When an In atom (neighbours O at 2.06, 2.08, 2.18, 2.20 and 2.37 Å; nearest metal Zn at 3.25 Å; 4.43 Å from the defect) at an O vacancy (charge +1; the missing O was bonded to 2 In and 2 Ga; nearest metals Ga at 1.8 Å, Ga at 2.1 Å, In at 2.2 Å, In at 2.5 Å and Zn at 3.3 Å) in amorphous 2:3:1 indium-gallium-zinc oxide is calculated with r²SCAN (remark: a learned potential made the glass; this form is never the stable one in HSE06), the s-like net spin within the atom's PAW radius is 0.004 electrons, the p-electron spin moment of the atom within its PAW sphere is 0.003 electrons and the n_d↑ − n_d↓ in the atom's PAW sphere is 0.001 electrons.
We ran r²SCAN+rVV10 on the etch reaction MgF2(s) + 2 HCl(g) → MgCl2(g) + 2 HF(g) of MgF₂ in its bulk form (P42/mnm) and found that its ΔE_rxn per atom removed (overall reaction) is 3.96 eV.
We ran r²SCAN on δ-YH2 (Fm-3m) (r2SCAN structure) and found that its G/A (ballistic) across (001) is 0.457 ×10¹⁵ S/m², its G/A (ballistic) across (110) is 0.493 ×10¹⁵ S/m² and its G/A (ballistic) across (111) is 0.524 ×10¹⁵ S/m².
When the gas-phase reaction SiH3(OEt) → SiH4 + MeCHO is calculated with PBE0-D3(BJ) (remark: not checked against measurements), the reaction enthalpy change, ΔH_rxn (298 K) is 147.7 kJ mol⁻¹ and the entropy change of the reaction at 298 K and 1 bar is 142 J/(mol K).
When Ti(NH)Br₃/TiN(100) with mixed N/Ti termination is calculated with rev-vdW-DF2, the adsorbate net charge from Bader charge analysis is -1.02 e, the ΔWF on adsorption, 1.07 nm² per adsorbate is 1.18 eV and the highest harmonic wavenumber of the adsorbate is 3403 cm^-1.
When dissociation of adsorbed Ir(cyclo[C(CH₂)CHCHCHCH]) into Ir* and cyclo[C(CH₂)CHCHCHCH]* on Ir(211) is calculated with harmonic transition-state theory on RPBE//rev-vdW-DF2, the log10(k_f/s⁻¹) at 200 °C is 0.8, the log10(k_f/s⁻¹) at 300 °C is 3.0, the log10(k_f/s⁻¹) at 400 °C is 4.5 and the common logarithm of the rate constant of the back reaction in s⁻¹ per site, at 300 °C and unit coverages is 6.8.
We ran LAK on r²SCAN geometries on an O atom (bonded to 3 In and 1 Zn; 3.63 Å from the defect) at an O vacancy (charge 0; the missing O was bonded to 1 In and 3 Zn; nearest metals In at 1.7 Å, Zn at 1.7 Å, Zn at 1.7 Å, Zn at 2.6 Å and Zn at 3.3 Å) in amorphous indium-zinc oxide (1:1 In:Zn) (remark: such values missed their lab check; a learned potential made the glass) and found that its oxygen-17 quadrupolar coupling C_Q is -2.71 MHz.
We ran PBE0-D3(BJ)//ωB97X-D3(BJ) on gaseous BOCl2 (name: dichlorooxoboron) (remark: not checked against measurements; not a one-electron transition, so may not be a spectrum's first strong band) and found that its vertical ionization potential is 11.98 eV.
When lutetium monosilicide (Cmcm, orthorhombic) (stoichiometric composition) is calculated with r²SCAN + transition-state theory with r²SCAN vibrations (remark: this method missed its lab check on diffusion in compounds; a lower path may exist), the E_a of Lu net-transport diffusivity (not tracer) at 300 °C, ∥ c is 4.40 eV, the lg D of Lu parallel to c at 100 °C, mass-transport diffusivity rather than tracer diffusivity, D in cm² s⁻¹ is -60.0, the lg D of Lu parallel to c at 300 °C, mass-transport diffusivity rather than tracer diffusivity, D in cm² s⁻¹ is -39.3, the lg D of Lu parallel to c at 400 °C, mass-transport diffusivity rather than tracer diffusivity, D in cm² s⁻¹ is -33.6, the D_0,c(Lu), net-transport diffusivity, not tracer is 0.2 cm²/s and the V_a of D_Lu parallel to the c-axis (net-transport diffusivity, not tracer) is 1.25 atomic volumes.
When BLaNi₄ (P6/mmm, hexagonal) (crystal structure from r2SCAN) is calculated with PBEsol, the G/A (ballistic) across (0001) is 0.659 ×10¹⁵ S/m², the G/A (ballistic) across (101̄0) is 0.305 ×10¹⁵ S/m², the G/A (ballistic) across (112̄0) is 0.305 ×10¹⁵ S/m² and the G/A (ballistic) across (101̄1) is 0.451 ×10¹⁵ S/m².
When the reaction O-H* + SiMe3(NMe2) → O-SiMe3* + HNMe2 (SiMe3(NMe2) = (dimethylamino)trimethylsilane) on GaN(0001) with 75% of the surface Ga atoms bearing OH and 25% bearing H₂O (slab cell with a surface area of 1.05 nm²) is calculated with r²SCAN+rVV10 (remark: this method missed its lab check on barriers; the polar slab has an unscreened field; the saddle may be that of another motion; the slab has a lower form), the activation energy E_a referenced to the adsorbed state is 1.27 eV and the transition-state energy relative to the separated reactants is 0.60 eV.
We ran scalar-relativistic r²SCAN on a pair of neutral Ru and Os atoms in vacuum (interaction energy as a fraction of the bare internuclear repulsion, lowest state identified) (remark: not checked against measurements) and found that its interatomic screening function at 0.9 Å separation is 0.00731 and its interatomic screening function at 1 Å separation is 0.00482.
We ran rev-vdW-DF2 on r²SCAN+rVV10 geometries on single Ru atom on free-standing monolayer 1H-MoSe₂ with a single Mo vacancy (remark: the same calculation in r2SCAN+rVV10 missed its lab check) and found that its maximum binding energy over all sites, relative to the free atom (positive = bound) is 10.77 eV and its most favourable site energy, adatom on the perfect sheet taken as zero is -7.97 eV.
When the etch step *RuO2F + *F → RuO2F2(g) (the Ru is an adatom, and takes F from the terrace) on Ru(0001) with 4.0 F per nm² on its terrace (1.01 nm² cell) is calculated with RPBE//r²SCAN+rVV10 (remark: not checked against measurements; a higher saddle may lie on the way; a structure isn't fully relaxed; the path was followed in a higher electronic state), the energy barrier is 0.56 eV and the E_a,rev (from the adsorbed products) is 0.17 eV.
We ran ωB97M-V//ωB97X-D3(BJ) on gaseous Si(OMe)3 (name: trimethoxosilicon) (remark: not checked against measurements) and found that its vertical ionization potential is 7.52 eV, its AIE is 5.95 eV, its EA_v is 0.58 eV, its EA (adiabatic) is 1.53 eV and its anion VDE is 2.36 eV.
We ran PBEsol on HSE06 geometries on Ir_Si in diamond cubic elemental silicon (charge 0, spin 1/2, about C3v symmetry, nucleus: Ir with 4 Si at 2.31 to 2.34 Å, part of the defect and with the most spin) (remark: transition-metal guests' couplings missed their lab check; much of the isotropic part may be the PAW potential's error; the PAW potential made test molecules' isotropic parts too large; the orbital term is left out, and may be large; the isotropic part lacks core polarization) and found that its isotropic ¹⁹³Ir hyperfine coupling a is -2.40 MHz.
We ran ωB97M-V//ωB97X-D3(BJ) on the gas-phase ion-pair formation e⁻ + Ni(CO)(CNMe) → Ni(CNMe)⁻ + CO⁺ + e⁻ (CNMe: methyl isocyanide) (remark: not checked against measurements; the double hybrid and the other functionals disagree; spin-contaminated) and found that its thermochemical threshold at 0 K is 16.12 eV.
When wurtzite-type Al₀.₇₅Sc₀.₂₅N with gallium substituted on 8.33% of the cation sites ((0001) film, -3% biaxial strain, one Al₃₂Sc₁₂Ga₄N₄₈ SQS) is calculated with r²SCAN+rVV10, the CN_eff(Al) is 4.0, the average bond length of Al is 1.878 Å, the CN_eff(Ga) is 4.0, the average bond length of Ga is 1.934 Å, the CN_eff(Sc) is 4.0 and the average bond length of Sc is 2.046 Å.
We ran RPA+rSE@PBEsol//r²SCAN+rVV10 on MoF₆ adsorbed at the bare (101) facet of anatase-phase TiO₂ (coverage 0.86 × 10¹⁴ cm⁻², molecular state) (remark: not checked against measurements; probably bound too strongly, as single excitations are large; at best metastable, as a reacted form is lower in r2SCAN+rVV10) and found that its adsorption energy, defined as E(adsorbate/surface) − E(surface) − E(free adsorbate) is -0.77 eV.
We ran TASK on oxygen vacancy near the a-Al₂O₃/a-InGaZnO₄ interface (z = 4.2 Å into a-Al₂O₃ (z = 0 at interface 2), bonding neighbors: 3 Al) (remark: one site in one model; not converged with the cell's size; a lower structure may be missing; the same calculation in HSE06 missed its lab check) and found that its effective correlation energy U (negative for negative-U behavior), charge state +1 is -1.96 eV.
When cyclo-CH(CH₂CH₃)CH₂CH₂CH₂CH₂_ads at the Al/Ni-terminated NiAl(110) surface is calculated with r²SCAN+rVV10//rev-vdW-DF2 (remark: the same calculation in rev-vdW-DF2 missed its lab check on binding energies), the harmonic free energy of adsorption at 10 Pa and 200 °C is 0.64 eV, the harmonic free energy of adsorption at 10 Pa and 300 °C is 0.89 eV and the harmonic free energy of adsorption at 10 Pa and 400 °C is 1.14 eV.
When Si_P in zinc-blende boron monophosphide (q = -1) is calculated with r²SCAN, the radial distance R of the 4 nearest B atoms from Si is 2.01 Å and the spring constant along the Si–B axis for each of the 4 nearest B atoms is 9.9 eV/Å².
When the reaction O-H* + B2H6 → O-B2H5* + H2 on amorphous Al2O3 with 7.2 OH per nm² (1.11 nm² cell, gas at 10 Pa) is calculated with transition-state theory on rev-vdW-DF2//r²SCAN+rVV10 (remark: this method missed its lab check on sticking probabilities; a higher saddle may lie on the way; includes a surface proton's move; one patch of a glass that a learned potential made; other bonds change too; the slab has a lower form), the base-10 logarithm of the per-site net rate in s⁻¹ at 150 °C, assuming no competing reactions is -2.1, the base-10 logarithm of the per-site net rate in s⁻¹ at 250 °C, assuming no competing reactions is -1.5, the base-10 logarithm of the per-site net rate in s⁻¹ at 350 °C, assuming no competing reactions is -1.1 and the base-10 logarithm of the per-site net rate in s⁻¹ at 450 °C, assuming no competing reactions is -0.8.
We ran r²SCAN on the Fe (bcc) Sigma 11 CSL grain boundary (symmetric tilt, plane (113), rotation axis [11̄0]) (remark: not checked against measurements) and found that its ideal work of cleavage of the bulk crystal on the GB planes is 5.17 J m⁻².
We ran rev-vdW-DF2 with HSE06 band edges on interstitial Mg in rutile SnO2 (P42/mnm) (with the pure elements as reservoirs) (remark: a lower state may be missing; not checked against measurements) and found that its defect formation energy with E_F halfway between the VBM and CBM is -3.71 eV and its preferred defect charge q with the electron chemical potential at mid-gap is 2 e.
When the initial uptake of tricarbonyl(trimethylenemethane)ruthenium after the inhibitor benzotriazole (100 Pa; a layer with a one-molecule gap in each cell wherever it stays) on bare TiN(100) versus amorphous SiO₂ with 4.1 OH per nm² (precursor gas at 10 Pa) is calculated with transition-state theory on r²SCAN+rVV10 (no better than guessing on published processes) (remark: this method missed its lab check on sticking probabilities; first steps on ideal surfaces, not a film's selectivity; one patch of a glass that a learned potential made; the reference surface relaxed to a lower form; the slab has a lower form; this approach missed its lab check on selectivity; uptake on SiO2 may be too low; uptake on TiN(100) is rough), the log₁₀ of the uptake selectivity ratio, TiN(100) over SiO₂, at 150 °C is -27.3.
When the elementary step SiHF₂* + * → SiF₂* + H* on Rh(211) is calculated with optB88-vdW//rev-vdW-DF2 (remark: not checked against measurements), the Δ_rE for separately adsorbed species is -1.06 eV.
We ran PBEsol ΔSCF on r²SCAN+rVV10 geometries on an N atom (in C6H18N3Si; bonded to 2 C and Si, and to Co of the surface; one of 2 alike) of reacted SiH(NMe2)3 (split into C6H18N3Si (on Co) and H (on Co)) on bare Co(0001) slab (surface coverage 1.19 nm⁻²) (remark: not checked against measurements; other products may be lower) and found that its N 1s XPS chemical shift vs. gas-phase SiH[N(CH3)2]3 (N bonded to 2 C and Si) after adding the surface's pre-adsorption work function is 0.07 eV.
We ran ωB97X-D3(BJ) on gaseous Si(nBu)F3⁺ (doublet, cation of: butyltrifluorosilane) and found that its q_Hirshfeld(Si) is 0.69 e, its Hirshfeld charge on the butyl ligand is 0.75 e, its Hirshfeld atomic charge of each F is -0.15 e, its Hirshfeld N_α − N_β for the Si atom is 0.10, its Hirshfeld spin population on the butyl ligand is 0.86 and its Hirshfeld spin population on each F atom is 0.01.
We ran binary-encounter-Bethe (BEB) theory on Hartree-Fock orbitals with an ωB97M-V threshold on gaseous SnH2(NH2) (name: amidodihydridotin) (remark: not checked against measurements) and found that its total cross section for ionization by electron impact at 50 eV is 7.49 Å², its total cross section for ionization by electron impact at 70 eV is 7.56 Å², its total cross section for ionization by electron impact at 100 eV is 7.07 Å², its total cross section for ionization by electron impact at 200 eV is 5.32 Å², its total cross section for ionization by electron impact at 500 eV is 3.00 Å² and its total cross section for ionization by electron impact at 1000 eV is 1.78 Å².
When a pair of neutral Cd and Lu atoms in vacuum (pair energy minus the sum of the isolated-atom energies, lowest state found) is calculated with scalar-relativistic r²SCAN (remark: not checked against measurements), the interaction potential at an internuclear distance of 0.4 Å is 7660.1 eV, the interaction potential at an internuclear distance of 0.45 Å is 5293.6 eV, the interaction potential at an internuclear distance of 0.5 Å is 3722.1 eV, the interaction potential at an internuclear distance of 0.6 Å is 1991.5 eV, the interaction potential at an internuclear distance of 0.7 Å is 1135.4 eV and the interaction potential at an internuclear distance of 0.8 Å is 662.6 eV.
We ran HSE06 on an Al atom (bonded to 5 O at 1.78 to 1.98 Å; 5.5 Å into the amorphous Al2O3 from the interface) in a stack of Al₂O₃ on GaSb(001) (Ga-term.) (remark: one small model of the interface) and found that its IAO atomic charge of aluminum in the electronic ground state is 1.34 e.